| compound | symmetry | case | method | remark | result |
|---|---|---|---|---|---|
| α-quartz SiO2 | P3221, #154 | lead incorporated on the silicon sublattice, charge -1, spin 1/2, about C1 symmetry, nucleus: Si with 4 O at 1.57 to 1.63 Å, 3.39 Å from the atom with the most spin | PBEsol on HSE06 geometries | - | net spin within the atom's Voronoi cell 0.005 electrons |
| reaction AlH(acac)* → Al(acac)* + H* on Al-terminated Ni2Al3(10-11) | - | acac: acetylacetonate | harmonic transition-state theory on rev-vdW-DF2 | this method missed its lab check on barriers; an earlier saddle may be higher | log10 of the forward rate constant in s⁻¹ at 200 °C 7.6; log10 of the forward rate constant in s⁻¹ at 300 °C 8.6; log10 of the forward rate constant in s⁻¹ at 400 °C 9.4; base-10 logarithm of the per-site reverse rate constant in s⁻¹ at 300 °C and unit coverages 10.4 |
| diamond cubic Si | - | complex of a gold substitutional and a sulfur substitutional, charge +1, spin 1, about C3v symmetry, nucleus: Si with 4 Si at 2.34 to 2.36 Å, 3.85 Å from the atom with the most spin, mean of 6 alike | HSE06 | the ground state is unsure; the isotropic part lacks core polarization | eigenvalue of A(²⁹Si) closest to zero -5.59 MHz; middle principal silicon-29 HFC value by magnitude -5.97 MHz; ²⁹Si principal hyperfine coupling constant of largest magnitude -12.3 MHz |
| bulk CuCl | F-43m | etch reaction CuCl(s) + NMe3(g) → CuCl(NMe3)(g) | rev-vdW-DF2//r²SCAN+rVV10 | only r2SCAN+rVV10 has a lab check's verdict | overall reaction energy, normalised to the number of atoms removed 0.28 eV |
| F-modified α-Al2O3(0001) (O → 2 F, 7.3 nm⁻², from the bare surface) | - | recoil ejection of AlF from the surface, AlF pushed outward along the surface normal as a whole, 1 Al-O and 2 Al-F bonds to the substrate, Al 0.88 Å under the highest atom, 1.37 nm² surface cell, 0 K | RPBE on r²SCAN geometries | not checked against measurements | unrelaxed binding energy of AlF (cost of removal as a neutral unit, all atoms fixed) 10.25 eV |
| TaSi2 | P6222, #180 | solute Sn atoms, chemical potentials bounded by the elemental phases or spontaneous vacancy formation, competing compounds not considered | PBEsol on r²SCAN geometries | not checked against measurements | activation energy for interstitial diffusion at equilibrium under Ta-rich conditions, referenced to the most stable site 6.92 eV; activation energy for interstitial diffusion at equilibrium under Si-rich conditions, referenced to the most stable site 6.04 eV |
| amorphous Ga-Zn oxide (Ga:Zn = 1:1) | - | Ga atom (bonded to 4 O; 3.49 Å from the defect) at an O vacancy holding one H (charge +1; as H on metal; the missing O was bonded to 2 Ga and 1 Zn; nearest metals Ga at 1.6 Å, Ga at 2.0 Å, Zn at 2.5 Å, Zn at 3.1 Å and Zn at 3.3 Å) | r2SCAN | not checked against measurements; a learned potential made the glass; without the cell's charged background, about 0.2 eV higher per unit of positive charge; with the core hole its sign may differ | Ga 1s XPS binding energy shift (initial-state approximation) referenced to the mean of all Ga sites in the defect-free film 0.33 eV; initial-state ΔBE(Ga 1s) vs. the same atom without the defect 0.62 eV |
| amorphous Al2O3 on amorphous InGaZnO4 | - | O atom (bonded to 1 H at 0.97 Å and 1 Sn at 1.96 Å with an angle of 109°; bonded to the added H and Sn; 1.1 Å into the amorphous InGaZnO4 from the interface) at Sn on Ga's site with added H (charge +2; 1.1 Å into the amorphous InGaZnO4 from the interface) in a stack | PBEsol ΔSCF on HSE06 geometries | atoms' shifts narrowly missed their lab check; one small model of the interface; includes a wider rearrangement of the stack | EB − ⟨EB⟩ for O 1s (average taken inside the amorphous InGaZnO4 without the defect) 1.54 eV; initial-state O 1s CLS vs. the mean line of the defect-free a-InGaZnO4 interior 0.68 eV; ΔBE(O 1s), final-state component, w.r.t. avg. BE inside defect-free a-InGaZnO4 0.86 eV |
| amorphous oxide of Ga and Zn in the atomic ratio 2:1 | - | O atom (of a hydroxyl; neighbours Ga at 1.87 Å (which has 4 O), Ga at 2.03 Å (5 O); H at 0.971 Å; 0.97 Å from the defect) at interstitial H (charge -1; as a hydroxyl; nearest metals Ga at 2.4 Å, Ga at 2.6 Å, Ga at 2.8 Å, Ga at 2.9 Å and Ga at 3.1 Å) | LAK on r²SCAN geometries | such values missed their lab check; a learned potential made the glass; metals trap two of the electrons | ¹⁷O QCC (C_Q) -6.71 MHz; asymmetry ηQ of the quadrupole coupling tensor 0.75 |
| ligand-transfer intermediate in the gas-phase reaction Nb(CH3O)5 + AlCl3 → Nb(CH3O)4Cl + Al(CH3O)Cl2 | - | singlet spin state, old bonds retained alongside the new | ωB97X-D3(BJ) | - | S − S(separated reactants) at 298 K and 1 bar -195.1 J/(mol K); total Hirshfeld charge of the reactant 1 fragment 0.21 e |
| gaseous SiH3(OH) | - | name: silanol | G0W0@ωB97X-D3(BJ)//ωB97X-D3(BJ) | - | IE of occupied level 1, numbered from the top with degenerate levels merged 11.8 eV; IE of occupied level 2, numbered from the top with degenerate levels merged 12.4 eV; IE of occupied level 3, numbered from the top with degenerate levels merged 13.9 eV; IE of occupied level 4, numbered from the top with degenerate levels merged 14.0 eV; IE of occupied level 5, numbered from the top with degenerate levels merged 16.7 eV; IE of occupied level 6, numbered from the top with degenerate levels merged 19.4 eV |
| extra O atom at an interstitial site near the amorphous HfO2/amorphous InGa3Zn2O8 interface | - | 0.4 Å into the amorphous InGa3Zn2O8 from interface 2, bonded to 1 Ga + 1 Hf + 1 O at charge 0, bonded to 1 Ga + 2 Hf + 1 Zn at charge -2 | TASK | one site in one model; the glass itself may hold the carrier; the same calculation in HSE06 missed its lab check | (0/-2) charge transition level above the a-InGa3Zn2O8 VBM 0.87 eV |
| In2O3 (amorphous) | - | O atom (bonded to 4 In at 2.12 to 2.24 Å), non-defective cell, melt-quench realization 6 | LAK on r²SCAN geometries | such values missed their lab check; a learned potential made the glass; the sign means little, as η is near 1 | ¹⁷O QCC (C_Q) 2.31 MHz |
| wurtzite AlN | P63mc, #186 | complex of gallium incorporated on the aluminum sublattice and zinc incorporated on the aluminum sublattice, charge 0, spin 1/2, about Cs symmetry, nucleus: N with 2 Al at 1.85 Å, 1 Ga at 1.95 Å and 1 Zn at 1.96 Å, 3.23 Å from the atom with the most spin | r²SCAN on HSE06 geometries | - | ¹⁴N nuclear quadrupole coupling constant 1.59 MHz; net spin within the atom's Voronoi cell 0.084 electrons |
| cyclo[CH2CH2CH2CH2CH2CH2CH2CH2] adsorbed on Ir(100) | - | - | RPBE//rev-vdW-DF2 | the same calculation in rev-vdW-DF2 missed its lab check | adsorption energy (negative values indicate binding) 0.43 eV; ΔE_form (ref. CH4(g) and H2(g)) 7.23 eV |
| NbB2 | P6/mmm, #191 | interstitial tungsten | optB86b-vdW on r²SCAN geometries | not checked against measurements; it pushes an atom of B off its site | E_sol(W) vs. bulk W 10.22 eV |
| NbSi2 | P6222, #180 | cobalt incorporated on the silicon sublattice, chemical potentials bounded by the elemental phases or spontaneous vacancy formation, competing compounds not considered | r2SCAN | not checked against measurements | heat of solution of bulk cobalt at the Nb-rich limit 0.64 eV; heat of solution of bulk cobalt at the Si-rich limit 1.44 eV |
| amorphous oxide of In and Zn in the atomic ratio 5:1 | - | In atom (with a share of the trapped electrons; neighbours O at 2.14, 2.18, 2.26 and 2.28 Å; nearest metal In at 2.90 Å; 1.95 Å from the defect) at an O vacancy (charge 0; the missing O was bonded to 4 In; nearest metals In at 1.9 Å, In at 1.9 Å, In at 2.3 Å, In at 2.4 Å and In at 3.8 Å) | r2SCAN | a learned potential made the glass; it may ionize in a larger cell | gain ΔNs in sphere-integrated s-state occupation, referenced to the same atom in the defect-free system 0.10 |
| reaction Ru(acac)* → Ru(CH3C(O)CHC(CH2)O)* + H* on Al/Ru-terminated RuAl(110) | - | acac: acetylacetonate | harmonic transition-state theory on RPBE//rev-vdW-DF2 | - | log10 of the forward rate constant in s⁻¹ at 200 °C 9.0; log10 of the forward rate constant in s⁻¹ at 300 °C 9.6; log10 of the forward rate constant in s⁻¹ at 400 °C 10.0; base-10 logarithm of the per-site reverse rate constant in s⁻¹ at 300 °C and unit coverages 6.8 |
| clean α-MoO3(010) surface | - | ligand transfer O* + SOBr2 → O-SOBr* + Br*, which hands Br to a top Mo atom (originally bonded to 6 O), surface unit cell of 1.29 nm² | r²SCAN+rVV10 | not checked against measurements; a higher saddle may lie on the way; a lower path may exist; the slab may be too thin | barrier height measured from the adsorbed state 1.63 eV; transition state energy with respect to the separated reactants 1.21 eV; energy barrier for the back reaction 0.21 eV; overall barrier (largest rise from any state to a later one) 1.63 eV |
| amorphous oxide of In and Zn in the atomic ratio 1:5 | - | O atom (bonded to 2 In and 2 Zn; 2.94 Å from the defect) at interstitial H (charge -1; as a hydroxyl; nearest metals Zn at 2.3 Å, Zn at 2.3 Å, Zn at 2.6 Å, In at 2.6 Å and In at 2.6 Å) | HSE06 on r²SCAN geometries | such values missed their lab check; a learned potential made the glass; metals trap two of the electrons, and in HSE06 such forms are almost never as stable as charge +1 | ¹⁷O QCC (C_Q) 3.41 MHz |
| bare WC(0001), ending in W | - | ordered monolayer of the carboxylic acid C5H10O2 (R-COOH → RCOO* + ½ H2, R = butyl), grafting density 4.55 molecules/nm², 1 per simulation cell | rev-vdW-DF2 | this kind of calculation missed its lab check; such tilts were far too large; a carboxylate has bent over, and binds through its carbon too | inclination of the molecular tails to the surface normal 16 ° |
| cassiterite (SnO2) | - | complex of indium incorporated on the tin sublattice and indium incorporated on the tin sublattice, charge -1, spin 1/2, about Cs symmetry, nucleus: In with 6 O at 2.09 to 2.25 Å, part of the defect, 2.25 Å from the atom with the most spin | r²SCAN on HSE06 geometries | the isotropic part lacks core polarization | isotropic part of the ¹¹⁵In hyperfine interaction -60.6 MHz; anisotropic ¹¹⁵In hyperfine interaction constant b (A∥ = a + 2b) -1.84 MHz |
| amorphous In-Ga-Zn-O (In:Ga:Zn = 1:2:1) | - | Ga atom (bonded to 4 O; 3.70 Å from the defect) at interstitial H (charge -1; as H on metal; nearest metals Zn at 1.6 Å, Zn at 1.8 Å, Zn at 2.9 Å, In at 3.3 Å and Ga at 3.5 Å) | r2SCAN | not checked against measurements; a learned potential made the glass; usually not the lowest form at this charge; includes a lasting rearrangement of the glass; without the cell's charged background, about 0.2 eV higher per unit of positive charge; with the core hole its sign may differ | Ga 1s XPS binding energy shift (initial-state approximation) referenced to the mean of all Ga sites in the defect-free film -0.32 eV; initial-state ΔBE(Ga 1s) vs. the same atom without the defect -0.04 eV |